The vacancy–sodium complex (V_O–Na_Sn) in romarchite (SnO) (charge +1, atom: Sn with 3 O at 2.13 to 2.14 Å, 2.4 Å from the defect) was studied in PBEsol ΔSCF on r2SCAN geometries (remark: such values missed their lab check, which had only other elements), where its Sn 3d binding energy shift with respect to the pristine bulk equals 0.18 eV.